First-principles data

crystal & space group & system & theory & remark & workfunction [eV] \\
\hline
cobalt phosphosulfide(010) slab & No. 31 & 17.5 Å film & DFT (r2SCAN) & - & 5.19 \\
La2PdNiCu(110) slab & No. 11 & 14.1 Å film & HSEsol & - & 2.84 \\
V2Mo2Al3 & R-3m & (0001) surface, 18.4 Å film & hybrid DFT (HSE06) & - & 4.34 \\
Ti6NO2(11-20) slab & No. 162 & 7.7 Å film & PBEsol+U & - & 3.59 \\
PtNi6Zn2(100) slab & No. 12 & 3.8 Å film & HISS & - & 3.95 \\
BaNiSi(001) slab & No. 64 & 11.3 Å film & hybrid DFT (HSE06) & doubtful: this k-mesh is coarse for a metal & 3.82 \\
ordered Nb2W0.5Mo2.5(110) slab & No. 123 & 9.0 Å film & DFT-LDA & - & 4.36 \\
AuAsTe & - & (010)-cut slab, about 8 Å thick (on the ordered crystal's own axes), with Bi for the outermost As & DFT (PBEsol) & - & 4.34 \\